First-principles data

CaBiSe2Br (C2/m) (-0.75% biaxial strain in the (001) plane) was studied in N12, where its hole mass (harmonic mean over directions) equals 1.847 m_e.
NaBSe₂ (I4̄2d) was studied in DFT (r2SCAN), where its hole mass (harmonic mean over directions) equals 0.405 m_e.
C10H8I2N2Pt (C2/c) (at 1.5 GPa) was studied in rVV10 (remark: doubtful: the cell may not be fully relaxed), where its hole mass (harmonic mean over directions) equals 2.707 m_e.
Within r2SCAN+rVV10, C₈H₁₈N₂Se₄ (C2/m) (keeping the C₈H₁₈N₂S₄ lattice) is found to have a hole mass (harmonic mean over directions) of 2.926 m_e.
calcium nickel selenide (Ca₄NiSe₅) (R3̄m) was studied in DFT (r2SCAN), where its hole mass (harmonic mean over directions) equals 0.546 m_e and its largest spin moment on one atom equals 1.422 μB.
Within DFT (r2SCAN), rubidium silver thallium selenide (RbAg₂TlSe₂) (P3̄m1) is found to have a hole mass (harmonic mean over directions) of 0.529 m_e, a shear modulus (Hill average) of 16.24 GPa, a Young's modulus (Hill average) of 42.13 GPa, an elastic constant C11 of 75.58 GPa and an elastic constant C12 of 40.01 GPa.
Within r2SCAN+SOC, La2CCl2 (P-3m1) (on the lattice of Gd2CCl2) is found to have a hole mass (harmonic mean over directions) of 1.375 m_e.
Within r2SCAN+D3(BJ), β-PbO (Pbcm) (at 0.5 GPa) (remark: doubtful) is found to have a hole mass (harmonic mean over directions) of 2.212 m_e.
sodium silver hafnium telluride (NaAg₃HfTe₄) (P4̄3m) (+0.8% uniaxial strain parallel to [001]) was studied in AK13, where its hole mass (harmonic mean over directions) equals 0.747 m_e.
baddeleyite TiO₂ (+3% axial strain along [010] at fixed cross-section) was studied in GLLB-SC, where its hole mass (harmonic mean over directions) equals 1.238 m_e. Experiment gives unstrained TiO2 (anatase, I41/amd) a hole mass of 0.8 m_e (298 K).
cubic CaSiO₃ perovskite was studied in N12, where its hole mass (harmonic mean over directions) equals 0.916 m_e.
indium aluminum gallium selenide (In₂AlGaSe₆) (P1) was studied in BEEF-vdW, where its hole mass (harmonic mean over directions) equals 0.424 m_e.
A 2D sheet of tin molybdenum sulfide (SnMoS₄) (+3.2% in-plane biaxial strain) was studied in DFT (PBEsol) (remark: doubtful: the gap is so narrow that the bands may be inverted), where its hole mass (harmonic mean over directions) equals 0.812 m_e.
ordered Sn₀.₂₅Ge₀.₁₂₅Si₀.₆₂₅ (Cmm2) was studied in DFT-LDA (remark: doubtful: the gap is so narrow that the bands may be inverted), where its hole mass (harmonic mean over directions) equals 0.172 m_e.
Within HSE06+D3, C₁₈H₈N₄O₂ (C2/m) (remark: doubtful) is found to have a hole mass (harmonic mean over directions) of 1.841 m_e.
Ga₄PAsSb₂ (I4̄2m) was studied in DFT (r2SCAN), where its hole mass (harmonic mean over directions) equals 0.102 m_e.
Within WC, Zn3In2Se6 (R3) (+2.25% uniaxial strain along [11-20]) is found to have a hole mass (harmonic mean over directions) of 0.276 m_e.
C16H12N2O8PtS4 (P-1) (at 2 GPa) was studied in DFT-LDA (remark: doubtful), where its hole mass (harmonic mean over directions) equals 9.011 m_e.
Within HSE06+D3, C₂₀H₁₇N₃O₃ (P1) (P = 4 GPa) (remark: doubtful) is found to have a hole mass (harmonic mean over directions) of 2.754 m_e.
Sr₃Ga₃Ge₂TaO₁₄ (P321) was studied in DFT (PBEsol) (remark: doubtful), where its hole mass (harmonic mean over directions) equals 3.160 m_e.
Within rVV10, C4H12Br4FeP (F-43m) (at 1 GPa) is found to have a hole mass (harmonic mean over directions) of 0.927 m_e and a largest spin moment on one atom of 3.656 μB.
Within DFT (PBEsol), Cd₃Be₅S₄Se₄ (P3m1) (P = 12 GPa) is found to have a hole mass (harmonic mean over directions) of 0.310 m_e.
Within r2SCAN+D3(BJ)-ATM, C₄O₂S₄ (P2₁/c) (P = 0.5 GPa) is found to have a hole mass (harmonic mean over directions) of 3.092 m_e.
ordered Si₀.₃₇₅Ge₀.₆₂₅O₂ (P1) was studied in DFT (PBEsol) (remark: doubtful), where its hole mass (harmonic mean over directions) equals 3.741 m_e.
Within TASK, Cu2CaGeS2Se2 (C2) (remark: doubtful) is found to have a hole mass (harmonic mean over directions) of 0.946 m_e.
Within LAK, 3R-MoSe₂ (-1% uniaxial strain parallel to [0001]) is found to have a hole mass (harmonic mean over directions) of 0.904 m_e. Experimentally, MoSe2 (phase not stated) has a hole mass of 0.75 m_e (monolayer, spin-resolved, heavier of two spin-split valence bands).
La2Hf2SiO9 (C2/m) was studied in DFT (PBEsol) (remark: doubtful), where its hole mass (harmonic mean over directions) equals 1.794 m_e.
tetragonal SnTiO₃ was studied in DFT (r2SCAN), where its hole mass (harmonic mean over directions) equals 0.483 m_e.
Within DFT (PBEsol), sodium mercury tin selenide (Na₂HgSnSe₄) (I4̄2m) (remark: doubtful) is found to have a hole mass (harmonic mean over directions) of 0.668 m_e.
Within DFT (r2SCAN), LiAgHgSiTe₄ (Pc) is found to have a hole mass (harmonic mean over directions) of 0.358 m_e.
AsS₂ (C2/m) (+1% uniaxial strain parallel to [010]) was studied in rev-vdW-DF2 (remark: doubtful: the cell may not be fully relaxed), where its hole mass (harmonic mean over directions) equals 0.425 m_e and its energy relative to the unstrained cell equals 0.612 meV/atom.
Within DFT (r2SCAN), BaSrCa₂Bi₂O (I4mm) is found to have a hole mass (harmonic mean over directions) of 0.233 m_e.